Q: What does DFT-r2SCAN give for Sc12Ni6Sb [Im-3]?
A: The electronic density of states N(E$_{F}$) with SO coupling is 1.00 per eV per atom.

Task: estimate the DFT-r2SCAN result for ZnZr$_{3}$Hf$_{2}$ [P4/mmm].
Answer: electronic density of states N(E$_{F}$) with SO coupling 1.24 per eV per atom and atomisation energy per atom including spin-orbit effects 5.12 eV/atom

Q: What does DFT-r2SCAN give for In$_{8}$PtLa$_{2}$ [P4/mmm]?
A: The electronic density of states N(E$_{F}$) with SO coupling is 0.37 per eV per atom.

Task: estimate the DFT-r2SCAN result for Ir$_{2}$Ni$_{2}$W$_{3}$ [Cmmm].
Answer: electronic density of states N(E$_{F}$) with SO coupling 0.56 per eV per atom and atomisation energy per atom including spin-orbit effects 6.52 eV/atom

Q: What does DFT-r2SCAN give for AuPdSc$_{2}$ [Fm$\bar{3}$m]?
A: The electronic density of states N(E$_{F}$) with SO coupling is 0.60 per eV per atom.

Q: What does DFT-r2SCAN give for InZn$_{3}$Au$_{5}$ [P6$_{3}$/mcm]?
A: The electronic density of states N(E$_{F}$) with SO coupling is 0.20 per eV per atom.

Task: estimate the DFT-r2SCAN result for Sn$_{2}$Ca$_{5}$ [Ibam].
Answer: electronic density of states N(E$_{F}$) with SO coupling 0.05 per eV per atom

Q: What does DFT-r2SCAN give for Ti$_{4}$Hf$_{2}$Ge$_{3}$C$_{3}$ [C2/c]?
A: The electronic density of states N(E$_{F}$) with SO coupling is 0.40 per eV per atom.

Task: estimate the DFT-r2SCAN result for ZnPt$_{2}$RhMg$_{2}$Y$_{3}$ [Amm2].
Answer: electronic density of states N(E$_{F}$) with SO coupling 0.56 per eV per atom and atomisation energy per atom including spin-orbit effects 4.53 eV/atom

Task: estimate the r²SCAN+U+rVV10 result for CrK$_{2}$I$_{4}$ [I4/mmm].
Answer: electronic density of states N(E$_{F}$) with SO coupling 0.11 per eV per atom

Q: What does DFT-r2SCAN give for ZrHf$_{5}$C$_{4}$ [C2/m]?
A: The electronic density of states N(E$_{F}$) with SO coupling is 0.59 per eV per atom and the atomisation energy per atom including spin-orbit effects is 7.46 eV/atom.

Task: estimate the DFT-r2SCAN result for Ag$_{3}$PtPd$_{12}$ [P4/mmm].
Answer: electronic density of states N(E$_{F}$) with SO coupling 1.07 per eV per atom

Q: What does DFT-r2SCAN give for InIrCoSc [F$\bar{4}$3m]?
A: The electronic density of states N(E$_{F}$) with SO coupling is 0.36 per eV per atom.

Task: estimate the DFT-r2SCAN result for In$_{2}$RhHf$_{6}$ [P$\bar{6}$2m].
Answer: electronic density of states N(E$_{F}$) with SO coupling 0.94 per eV per atom

Task: estimate the DFT-r2SCAN result for Ti4TaPd3 [Pmmm].
Answer: electronic density of states N(E$_{F}$) with SO coupling 0.92 per eV per atom

Task: estimate the r²SCAN+rVV10 result for SnCrS$_{3}$ [P2$_{1}$/m].
Answer: electronic density of states N(E$_{F}$) with SO coupling 0.07 per eV per atom

Q: What does DFT-r2SCAN give for Sn$_{4}$V$_{6}$YGe$_{2}$ [P6/mmm]?
A: The electronic density of states N(E$_{F}$) with SO coupling is 0.46 per eV per atom.

Task: estimate the DFT-r2SCAN result for ZrW6Mo5 [Immm].
Answer: electronic density of states N(E$_{F}$) with SO coupling 0.43 per eV per atom

Q: What does DFT-r2SCAN give for Pu$_{6}$UO$_{12}$ [R$\bar{3}$]?
A: The electronic density of states N(E$_{F}$) with SO coupling is 0.73 per eV per atom.

Q: What does DFT-r2SCAN give for Ga$_{3}$Au$_{4}$Ag$_{2}$ [Cmce]?
A: The electronic density of states N(E$_{F}$) with SO coupling is 0.32 per eV per atom.

Q: What does DFT-r2SCAN give for Ir$_{5}$CoHf$_{6}$ [P2/m]?
A: The electronic density of states N(E$_{F}$) with SO coupling is 0.52 per eV per atom and the atomisation energy per atom including spin-orbit effects is 6.95 eV/atom.

Task: estimate the DFT-r2SCAN result for Au$_{2}$Ba$_{2}$Ge [C2/m].
Answer: electronic density of states N(E$_{F}$) with SO coupling 0.42 per eV per atom

Task: estimate the DFT-r2SCAN result for Pb$_{2}$BaLi [P2$_{1}$/m].
Answer: electronic density of states N(E$_{F}$) with SO coupling 0.39 per eV per atom

Task: estimate the DFT-r2SCAN result for Ir$_{3}$Rh$_{3}$Ta$_{2}$ [Pmmm].
Answer: electronic density of states N(E$_{F}$) with SO coupling 0.36 per eV per atom and atomisation energy per atom including spin-orbit effects 6.95 eV/atom